Calculated properties

* TiV₂Mo (Fm-3m, No. 225): DFT-HSE06 calculated bandgap 0.00 eV
* TiSnS₄ (0 1 0) surface (P2₁/c, No. 14), 9.2-Å-thick slab: HISS (remark: doubtful: it includes the strain energy of another functional's geometry) γ_surf -0.41 J/m²
* SnSeO₅ (C2/c, No. 15): r²SCAN-L calculated bandgap 2.24 eV
* 2H-molybdenum diselenide, Y-for-Mo substitution (Y(Mo)), 1 of 8 replaced: optB88-vdW (remark: doubtful: the moment doesn't fit the electron count, so bands are partly filled on this k-mesh) cell spin magnetic moment 2.063 μB, maximum site-projected spin moment 0.422 μB
* Hf2ZrIrAu2Al3 (Amm2), neutral Hf-on-Al antisite (site 2 of 2), 36-atom cell: DFT-r2SCAN DOS within ~0.4 eV of EF 0.450 states/eV per atom
* TiNbAlN (P-6m2), neutral Ti vacancy, 32-atom cell: rMS-RPBEl DOS within ~0.4 eV of EF 0.431 states/eV per atom
* TiVCrMn (1 1 0) surface (P4mm, No. 99), 10.2-Å-thick slab: DFT-PBEsol workfunction 4.62 eV
* ScZrTiAl (P4/nmm, No. 129): OFR2 DOS within ~0.4 eV of EF 1.032 states/eV per atom
* Pd₃Au₄ (0 1 0) surface (Immm, No. 71), 3.9-Å-thick slab: r²SCAN+SOC workfunction 5.19 eV
* TaV₂Ni (Ama2, No. 40): PET-OMat-S (machine-learned potential) formation energy -0.10 eV atom⁻¹
* MoOI₃Cl (Cm, No. 8): rev-vdW-DF2 formation energy -0.99 eV atom⁻¹
* CoAu₅ (P4/mmm, No. 123): HSE12s calculated bandgap 0.00 eV
* Ta₂MoN₃ (11-20) surface (P-6m2, No. 187), 7.3-Å-thick slab: DFT-r2SCAN DOS within ~0.2 eV of EF 0.429 states/eV per atom
* Cu₈In₃Sn (Cm, No. 8), neutral N interstitial defect (Nᵢ), 36-atom supercell: DFT-PBEsol DOS within ~0.4 eV of EF 0.263 states/eV per atom
* ytterbium oxyselenide (P-3m1, No. 164): DFT-HSE06 photon energy at which the absorption coefficient reaches 10 μm⁻¹ 5.066 eV, optical reflectivity at a wavelength of 589 nm 14.75 %, 589 nm refractive index 2.247, optical constant k at λ = 589 nm 0.000, 193 nm refractive index 2.829, optical constant k at λ = 193 nm 0.762
* MgAg₂Cu (1 0 0) surface (I4/mmm, No. 139), 6.0-Å-thick slab: DFT-HSE06 (remark: doubtful: it includes the strain energy of another functional's geometry) γ_surf 0.99 J/m²
* half-Heusler NbIrGe, neutral antisite Ir on the Ge sublattice (Ir(Ge)), 48-atom supercell, elemental reference states: SevenNet-0 (machine-learned potential) defect formation energy 0.89 eV
* NbCo (Pnma): DFT-r2SCAN DOS within ~0.4 eV of EF 0.727 states/eV per atom
* Hf₃ZrC₂N₂ (C2/m, No. 12), neutral vacant C site (Vac(C)), 32-atom supercell, elemental reference states: DFT-PBEsol defect formation energy 1.61 eV
* SrAgCu₂Sb₂ (10-10) surface (P-3m1, No. 164), 7.6-Å-thick slab: DFT-r2SCAN DOS within ~0.2 eV of EF 0.421 states/eV per atom
* Zr₅Ge₃ (P6₃/mcm, No. 193), Sn-for-Ge substitution (Sn(Ge)), 1 of 12 replaced: PET-OMat-S (machine-learned potential) energy of substitution 0.84 eV
* YPtAu2 (I4/mmm), (100) surface, 6.1 Å film: DFT-r2SCAN workfunction 4.47 eV
* PbMn2Cl6 (P-31m): r²SCAN+rVV10 (remark: doubtful: it includes the strain energy of another functional's geometry) formation energy -1.59 eV atom⁻¹
* W₂VSnS₈ (Cm, No. 8), Cr-for-W substitution (Cr(W)) (site 1 of 2), 1 of 4 replaced: DFT (LDA) DOS within ~0.4 eV of EF 0.473 states/eV per atom, cell spin magnetic moment 0.006 μB, maximum site-projected spin moment 1.108 μB
* Ca₂PbI₆ (R-3m, No. 166), neutral vacant I site (Vac(I)) (site 1 of 3), 36-atom supercell: vdW-DF-cx (remark: doubtful: a missing or small moment may come from starting with too little spin, or none) cell spin magnetic moment 0.000 μB, maximum site-projected spin moment 0.000 μB
* Au₄Al₃ (1 1 0) surface (I4/mmm, No. 139), 7.3-Å-thick slab: DFT-PBEsol (remark: doubtful) DOS within ~0.2 eV of EF 0.339 states/eV per atom
* MoRh₂Al (P4/mmm, No. 123), neutral O interstitial defect (Oᵢ), 32-atom supercell, elemental reference states: DFT-HSE06 (remark: doubtful: it includes the strain energy of another functional's geometry) defect formation energy 0.75 eV
* TaFeAs (Pnma), Mo substituting for Ta, 1 in 8: DFT (LDA) (remark: doubtful: it includes the strain energy of another functional's geometry) energy of substitution 0.81 eV
* Ag₂SnSSe₂ (Cmc2₁, No. 36): r²SCAN+rVV10 formation energy -0.29 eV atom⁻¹
* ScAuZnAl (F-43m, No. 216): optB88-vdW calculated bandgap 0.00 eV
* SrMg₂Rh₂ (P4/mbm, No. 127), neutral vacant Sr site (Vac(Sr)), 30-atom supercell: LAK DOS within ~0.4 eV of EF 0.658 states/eV per atom
* Ta₂NbNi₃Al₆ (Cm, No. 8), neutral antisite Nb on the Al sublattice (Nb(Al)) (site 3 of 6), 36-atom supercell: DFT-r2SCAN (remark: doubtful: a label or description may not fit the structure that was computed) mean outward NN displacement Δr around the defect 0.130 angstrom